We ran r2SCAN on Ti2CrIr2PdAl2 in P-4m2 (remark: metallic, and in good metals electrons carry most of the heat) and found that its Pugh's ratio B/G is 2.41, its P-wave velocity VP is 5.49 km/s, its shear wave velocity is 2.84 km/s, its Debye sound velocity vD is 3.18 km/s, its Debye characteristic temperature is 391 K and its κL,min is 1.1 W/(m K).